Computed values

Within r2SCAN with a full core hole, an O atom (neighbours Ga at 1.90 Å (which has 4 O), Ga at 1.98 Å (5 O), In at 2.20 Å (5 O), In at 2.23 Å (5 O); 2.24 Å from the defect) at an O vacancy (charge +2; the missing O was bonded to 3 In; nearest metals In at 1.9 Å, In at 2.3 Å, In at 2.3 Å, Ga at 3.0 Å and Ga at 3.5 Å) in a-InGaZnO4 obtained at a quenching rate of 3 K ps⁻¹ (1 eV broadening, energy scale calibrated to ZnO's measured peak) (remark: not checked against measurements; a learned potential made the glass) is found to have a peak absorption cross section at the oxygen K edge (1st peak out of 2) of 1.17 Mb and a σ_abs at O K-edge peak 2 of 2 of 0.92 Mb. Within r2SCAN with a full core hole, an O atom (neighbours Ga at 1.85 Å (which has 4 O), Zn at 1.97 Å (4 O), Ga at 2.09 Å (5 O), In at 2.21 Å (5 O)) in amorphous phase of In-Ga-Zn-O with 1:4:1 cation stoichiometry (defect-free, quenched sample 5, 1 eV broadening, energy scale calibrated to ZnO's measured peak) (remark: not checked against measurements; a learned potential made the glass) is found to have a peak absorption cross section at the oxygen K edge (1st peak out of 3) of 1.24 Mb, a σ_abs at O K-edge peak 2 of 3 of 0.74 Mb and an O K-edge XANES peak cross-section (peak 3 of 3) of 0.36 Mb. Within r2SCAN with half a core hole, an O atom (of a hydroxyl; neighbours Ga at 2.04 Å (which has 5 O), Zn at 2.17 Å (6 O), In at 2.36 Å (5 O); H at 0.972 Å; 0.97 Å from the defect) at interstitial H (charge +1; as a hydroxyl; nearest metals Ga at 2.5 Å, In at 2.5 Å, Ga at 2.8 Å, Zn at 2.9 Å and In at 2.9 Å) in amorphous phase of In-Ga-Zn-O with 2:1:3 cation stoichiometry (1 eV broadening, energy scale calibrated to ZnO's measured peak) (remark: not checked against measurements; a learned potential made the glass) is found to have a peak absorption cross section at the oxygen K edge (1st peak out of 3) of 0.67 Mb, a σ_abs at O K-edge peak 2 of 3 of 1.33 Mb and an O K-edge XANES peak cross-section (peak 3 of 3) of 0.91 Mb. Within r2SCAN with a full core hole, an O atom (neighbours Ga at 1.83 Å (which has 4 O), Zn at 1.95 Å (4 O), Zn at 2.04 Å (4 O), Zn at 2.10 Å (5 O)) in amorphous Ga-Zn oxide (Ga:Zn = 1:5) (defect-free, quenched sample 2, 1 eV broadening, energy scale calibrated to ZnO's measured peak) (remark: not checked against measurements; a learned potential made the glass) is found to have a peak absorption cross section at the oxygen K edge (1st peak out of 4) of 1.10 Mb, a σ_abs at O K-edge peak 2 of 4 of 1.01 Mb, an O K-edge XANES peak cross-section (peak 3 of 4) of 0.59 Mb and an O K-edge absorption cross section at the 4th of 4 peaks of 0.44 Mb.